DFT results

TaNiPt (Ama2)
functional: r2SCAN
shortest Ta–Ni distance: 2.60 Å
shortest Ta–Pt distance: 2.67 Å

rhombohedral Ag3Y3SbS8 (R-3m)
functional: r2SCAN
electron occupation of the 3p subshell per sulfur atom: 4.8
S 3p-band center vs. E_F (occupied states): -3.00 eV

trigonal Nb2PuK3O9 (P-3m1)
functional: r2SCAN+U
mean Bader charge on potassium atoms: 0.84 e
mean Bader charge on plutonium atoms: 2.66 e
mean Bader charge on niobium atoms: 2.88 e
mean Bader charge on oxygen atoms: -1.22 e

Mn3O4F2 (P21/c)
functional: HSE06
calculated energy gap for one spin direction: 4.56 eV

cubic Pa3Sb4 (I-43d), 121Sb Mössbauer spectrum
functional: r2SCAN+rVV10
Sb Mössbauer shift δ (w.r.t. InSb): 0.88 mm/s
Sb quadrupole coupling constant: 1.59 mm/s
principal component of the electric field gradient at the antimony site: -3.62 ×10²¹ V/m²
EFG asymmetry parameter η at the Sb site: 0.00

tetragonal Ni2YAs2 (P4/nmm)
functional: r2SCAN
average volume per atom: 16 Å3/atom

orthorhombic NiSrSi (Pnma)
functional: r2SCAN
Ni quadrupolar coupling magnitude: 12.4 MHz
max. NQR freq. (Ni): 6.71 MHz
principal component of the electric field gradient at the silicon site: -4.93 ×10²¹ V/m²
EFG asymmetry parameter η at the Si site: 0.81

monoclinic Sn3IrLa3 (C2/m)
functional: HSE06
calculated E_gap: 0.0 eV